Computed values

When the reaction SiMe3(NHSiMe3) → SiMe3* + NHSiMe3* (SiMe3(NHSiMe3) = hexamethyldisilazane) on clean Ru(0001) surface (cell footprint 1.01 nm², gas pressure set to 10 Pa) is calculated with transition-state theory on r2SCAN+rVV10 (remark: this method missed its lab check on sticking probabilities; from a constrained structure, not a true saddle; with estimated vibrations), the log10 of the first-order pre-exponential factor for reaction of the adsorbed species in s⁻¹ at 250 °C is 10.6 and the base-10 logarithm of the unimolecular rate constant from the adsorbed state in s⁻¹ at 250 °C is 8.6. When the reaction O-H* + HfCp2Me2 → O-Hf(C5H5)2Me* + CH4 (HfCp2Me2 = bis(cyclopentadienyl)dimethylhafnium) at a full inhibitor layer of butanethiol (bound by BuSH + OH* → C4H9S* + H2O; 3.3 per nm²) on a-HfO2 with an OH site density of 6.7 sites/nm² (cell footprint 1.19 nm², gas pressure set to 10 Pa) is calculated with transition-state theory on r2SCAN+rVV10 (remark: not checked against measurements; a spectator ligand has slipped on or left its metal; a surface atom is drawn up, over an unknown barrier; an unconfirmed saddle; one patch of a glass that a learned potential made; with estimated vibrations), the log10 of the first-order pre-exponential factor for reaction of the adsorbed species in s⁻¹ at 250 °C is 11.3 and the base-10 logarithm of the unimolecular rate constant from the adsorbed state in s⁻¹ at 250 °C is -11.2.